Calculated properties

Within ωB97X-D3(BJ), the transition state of the gas-phase addition Nb((CH3)3CN)(N(CH3)2)3 + SiH4 → Nb((CH3)3CNH)(N(CH3)2)3(SiH3) (reaction path with 2S+1 = 1) is found to have a distance between the H and Si atoms of the bond being broken of 1.92 Å, an order of the breaking hydrogen-silicon bond from Mayer analysis of 0.38, a length of the developing niobium–silicon bond of 2.77 Å, a BO_Mayer(Nb–Si) of the forming bond of 0.64, a length of the developing hydrogen–nitrogen bond of 1.34 Å and a BO_Mayer(H–N) of the forming bond of 0.34. Within ωB97X-D3(BJ), the TS of the addition reaction MoO2I2(g) + SiH4(g) → MoO(SiH3)(OH)I2(g) (reaction path with 2S+1 = 1) is found to have a distance between the H and Si atoms of the bond being broken of 1.86 Å, an order of the breaking hydrogen-silicon bond from Mayer analysis of 0.27, a length of the developing molybdenum–silicon bond of 2.73 Å, a BO_Mayer(Mo–Si) of the forming bond of 0.65, a length of the developing hydrogen–oxygen bond of 1.29 Å and a BO_Mayer(H–O) of the forming bond of 0.38. Within ωB97X-D3(BJ), the gas-phase addition MoOCl3 + SiH4 → Mo(SiH3)(OH)Cl3 is found to have an internuclear distance R(H-Si) of the ruptured bond in the reaction product of 4.62 Å, a product Mayer bond order for the broken hydrogen–silicon bond of 0.00, an interatomic distance R(Mo-Si) of the newly created bond in the product of 2.53 Å, a Mayer bond order (MBO) of the newly formed Mo–Si bond in the product of 0.92, an interatomic distance R(H-O) of the newly created bond in the product of 0.97 Å and a Mayer bond order (MBO) of the newly formed H–O bond in the product of 0.93. Within ωB97X-D3(BJ), the gas-phase addition of SiH4 to MoO2Cl2 to form Mo(SiH3O)(OH)Cl2 is found to have an internuclear distance R(H-Si) of the ruptured bond in the reaction product of 4.83 Å, a product Mayer bond order for the broken hydrogen–silicon bond of 0.00, an interatomic distance R(H-O) of the newly created bond in the product of 0.97 Å, a Mayer bond order (MBO) of the newly formed H–O bond in the product of 0.93, an interatomic distance R(Si-O) of the newly created bond in the product of 1.67 Å and a Mayer bond order (MBO) of the newly formed Si–O bond in the product of 0.99.